Within MACE-MPA-0 (machine-learned potential), NbTa4W (space group P4/mmm, no. 123) (remark: without LO-TO splitting) is found to have a top zone-centre optical mode of 187 cm^-1.
Ti3Cu4Ge2 (space group P-62m) was studied in DFT (PBEsol) (remark: without LO-TO splitting), where its top zone-centre optical mode equals 298 cm^-1.